Task: estimate the r2SCAN result for rhombohedral BaPt3In4 in R-3m, #166.
Answer: formation energy -0.64 eV/atom